Al3As2Sb [#44] / HSE06 / theoretical smallest valence-to-conduction band gap at the same k-point 1.863 eV
ordered GaP0.25As0.75 [#38], uniaxially strained by +2.4% along [100] / GFN1-xTB (tight binding) / elastic strain energy 3.284 meV/atom / uniaxial stress (+ tensile, − compressive) 1.844 GPa